Calculated properties

crystal & space group & case & theory & result \\
\hline
Cd9Te7Se2 & P-4m2 & - & r2SCAN+rVV10 & bulk modulus 42 GPa \\
K10H(CH3)(CN2)4 & P-1 & - & HSE & theoretical least direct gap 4.71 eV \\
ilmenite sodium antimonate & - & spin-paired calculation & r²SCAN & shear modulus 42.9 GPa; Young's modulus 110 GPa \\
tetragonal Cu3AsS4 & - & - & the study of doping limits (r2SCAN, against HSE06's band edges) & p-type doping limit above the valence-band top -1.16 eV; n-type doping limit below the conduction-band bottom 0.14 eV \\
InV2O5 & Cmcm & - & r²SCAN & volume 12.1 Å³/atom \\
CaMg3Rh7P6 & R-3m & - & r²SCAN & bulk modulus 157 GPa \\
tin diiodide & P-3m1 & H_{i} center & the study of a defect (r2SCAN+rVV10, against HSE06's band edges) & defect's formation energy in mid-gap, under the growth that favours it 1.76 eV; formation energy of interstitial H⁺ at the valence-band top 0.95 eV \\
CoNiGaGe2 & P3m1 & - & GGA-PBEsol & formation energy -0.27 eV/atom \\
AlGe2 & I41/amd & - & r²SCAN & volume 23.5 Å³/atom \\
Sr2CaCd2As2Se2 & R-3m & - & r2SCAN+rVV10 & formation energy -1.47 eV/atom \\
Bi2ZnO4 & P42/mbc & - & r²SCAN & volume 16.2 Å³/atom \\
YPd2Si & Pnma & (111)-oriented surface & GGA-PBEsol & work function 3.82 eV \\
Mg3Be8Al6Ge2N16 & C2/m & - & r²SCAN & shear modulus 134 GPa; Young's modulus 324 GPa \\
Ni26Pt5AuGe29Si2B & Pm & - & r²SCAN & density 9.21 g/cm³; cohesive energy 4.66 eV/atom; states at Fermi level 0.266 per eV per atom \\
GeAs2Te4 & R-3m & - & HSE06+D3 & theoretical band gap 0.25 eV \\
CoNb4S9 & Cm & - & r2SCAN+rVV10 & density 3.80 g/cm³; energy above competing phases 204 meV/atom; cohesive energy 5.22 eV/atom; states at Fermi level 0.23 per eV per atom \\